Computed values

compound, symmetry, system, method, remark, result
gas-phase reaction Ga(acac)3 → Ga(acac)2 + acac, -, acac: acetylacetonato, a collision-limit estimate on ωB97M(2)//PBE0-D3(BJ), not checked against measurements; the program warned about an electronic state, "log10(k∞,max/s⁻¹) at 200 °C -27.2; log10(k∞,max/s⁻¹) at 300 °C -18.7; log10(k∞,max/s⁻¹) at 400 °C -12.8"
amorphous Ta2O5 surface with an OH density of 4.7 nm⁻², -, "reaction O-H* + MoCl5 → O-MoCl4* + HCl at a full inhibitor layer of bis(dimethylamino)dimethylsilane (bound by SiMe2(NMe2)2 + H* → SiC4H12N* + C2H7N; 3.1 per nm²), less one molecule per cell,, 10 Pa gas pressure, 1.27 nm² cell", transition-state theory on optB88-vdW//r2SCAN+rVV10, "not checked against measurements; an unconfirmed saddle; one patch of a glass that a learned potential made; other bonds change too; the adsorbed precursor is ionized, so this holds only at about one per cell; the slab has a lower form; with estimated vibrations", "log₁₀ of the net reaction rate per surface site (s⁻¹) at 250 °C, side reactions ignored 4.1; log₁₀ of the net reaction rate per surface site (s⁻¹) at 400 °C, side reactions ignored 4.0; log₁₀ of the net reaction rate per surface site (s⁻¹) at 550 °C, side reactions ignored 3.4"
a bilayer of H-MoSTe (Te-Mo-S from the bottom) on WSe2 sliding from AbA BaB to AbA CbC stacking, -, "sites lettered from the bottom, anions in capitals, strained to a common lattice", rev-vdW-DF2, not checked against measurements; sensitive to the choice of valence shells, interlayer Eb (AbA BaB) 23.99 meV/Å^2; E_barrier for sliding from AbA BaB 40.20 meV per unit cell; barrier height per area ΔE/A for sliding out of AbA BaB stacking 4.213 meV/Å^2; sliding barrier height (initial stacking AbA CbC) 1.07 meV per unit cell; maximum interlayer shear traction on sliding away from AbA BaB stacking 781 MPa
GB self-diffusion in hcp Ti (along the (11-21)[1-100] symmetric tilt GB), -, -, PBEsol, the same calculation in r2SCAN missed its lab check, "Em of the Ti vacancy along [1-100] 0.17 eV; Em of the Ti vacancy along [11-2-6] 0.17 eV; titanium self-interstitial migration barrier, [1-100] direction 0.47 eV"
NiAl (CsCl prototype) with Ni replaced by Si at the Σ5 [001](310) STGB, -, boundary loaded with 1.29 solute atoms per nm², r2SCAN, -, shortest Si–Ni interatomic distance 2.17 Å; shortest Si–Al interatomic distance 2.38 Å; expansion normal to the boundary relative to the clean boundary 0.09 Å
amorphous In-Ga-Zn-O (In:Ga:Zn = 4:2:3), -, "O atom (bonded to 3 In and 1 Zn at 1.92 to 2.22 Å), melt-quench model no. 5, without defects", LAK on r2SCAN geometries, such values missed their lab check; a learned potential made the glass, C_Q(¹⁷O) 2.27 MHz
Si impurity replacing Hf at the 180° DW on (010) in the polar o-phase (Pca2_1) of HfO2, -, "no sign change of the tetragonal X2⁻ mode, polar layers in register, net charge 0, defect at fractional position (0, 0, 0) of the nonpolar parent, wall area 53 Å² per defect, wall migration by the shift-inside path (O stays in its cation tetrahedron)", PBEsol on r2SCAN+rVV10 geometries, not checked against measurements, pristine-wall migration barrier for the same area of wall 0.234 eV
L10 TiGa, -, geometry optimized at the r²SCAN level, HSE06 + Boltzmann transport with a constant mean free path, the same calculation in r2SCAN missed its lab check, "normal Hall coefficient at 295 K (low field along a, negative for n-type conduction) -0.583 ×10⁻¹⁰ m³/C; ordinary part of the weak-field Hall coefficient at 295 K for H//c (RH < 0 if electron-like) -0.184 ×10⁻¹⁰ m³/C; ordinary RH at 295 K (low-field limit, directional average, negative if electron-like) -0.450 ×10⁻¹⁰ m³/C"
In2O3 in the amorphous state, -, "O atom (neighbours In at 2.12 Å (which has 4 O), In at 2.16 Å (5 O), In at 2.19 Å (5 O), In at 2.55 Å (5 O); 2.62 Å from the defect) at interstitial H (charge -1; as H on metal; nearest metals In at 1.8 Å, In at 2.0 Å, In at 2.8 Å, In at 3.2 Å and In at 3.3 Å)", HSE06 on r2SCAN geometries, such values missed their lab check; a learned potential made the glass; usually not the lowest form at this charge, C_Q(¹⁷O) 3.89 MHz; EFG asymmetry parameter η 0.41
gas-phase dissociation SnCl4(py) → SnCl4 + pyridine, -, py: pyridine, B2GP-PLYP-D3(BJ)//ωB97X-D3(BJ), not checked against measurements, D_0 0.75 eV
"hydroxylated α-cristobalite SiO2(101) (single silanols, 4.9 OH/nm²)", -, "band of the O-H stretch of weakly hydrogen-bonded OH bonded to Si (the lower in wavenumber of 2 such; one mode per cell) at the reacting site after the step Hf-O-H* + HfCl4 → Hf-O-HfCl3* + HCl (earlier: HfCl4 binds at O-H and loses Cl as HCl, then H2O replaces the grafted group's Cl with OH, releasing HCl (three times)), simulation cell of 1.6 nm²", rev-vdW-DF2, such values missed their lab check in r2SCAN+rVV10; the product may have lower forms, harmonic wavenumber 3494 1/cm
hydroxylated wurtzite ZnO(0001) with 5.6 bridging OH/nm², -, "reaction O-H* + MoO2Cl2 → O-MoO2Cl* + HCl (first ligand exchange), surface supercell of 1.08 nm²", transition-state theory on r2SCAN+rVV10, this method missed its lab check on barriers; a higher saddle may lie on the way; a more strongly bound state lies off this path; other bonds change too; the polar slab has an unscreened field; the products lie above the transition state, "log10 k (s⁻¹) for barrier crossing from the adsorbed state, 100 °C -3.4; log10 k (s⁻¹) for barrier crossing from the adsorbed state, 200 °C 0.2; log10 k (s⁻¹) for barrier crossing from the adsorbed state, 300 °C 2.6; log10 k (s⁻¹) for barrier crossing from the adsorbed state, 400 °C 4.2"
gas-phase DEA reaction POF + e⁻ → PO + F⁻, -, -, r2SCAN-D4//ωB97X-D3(BJ), not checked against measurements, thermodynamic threshold (T = 0 K) 2.29 eV
zinc-blende GaP, F-43m, "Sb on Ga's site, neutral, 1e20 defects/cm³", r2SCAN + T-matrix and Boltzmann transport, this method missed its lab check; its structure depends on the supercell's size, mean phonon-defect scattering rate τ⁻¹ at a frequency of 0.5 THz 0.26 ns⁻¹; mean phonon-defect scattering rate τ⁻¹ at a frequency of 1 THz 33 ns⁻¹; mean phonon-defect scattering rate τ⁻¹ at a frequency of 1.5 THz 72 ns⁻¹; mean phonon-defect scattering rate τ⁻¹ at a frequency of 2 THz 160 ns⁻¹; mean phonon-defect scattering rate τ⁻¹ at a frequency of 3 THz 78 ns⁻¹
initially bare TiN(100) with 2.8 N per nm² removed and 3 F put in place of each, -, "removal of one surface atom as Ti(g), cell area 0.71 nm²", rev-vdW-DF2//r2SCAN+rVV10, "not checked against measurements; a rebuilt layer, which a real surface needn't reach; an upper bound", "energy required for removal at the least strongly held site found, any ligands being taken from the surface 7.51 eV"
CH2CHCHCH2O adsorbed on the Ru (10-11) facet, -, -, optB88-vdW//rev-vdW-DF2, the same calculation in rev-vdW-DF2 missed its lab check, "formation energy referenced to gas-phase CH4, H2O and H2 2.19 eV"